First-principles data

the reaction CH2CH(CH)O* + O* → CHCH(CH)O* + OH* on Ir(100) / RPBE//rev-vdW-DF2 / barrier height from the separately adsorbed reactants 1.09 eV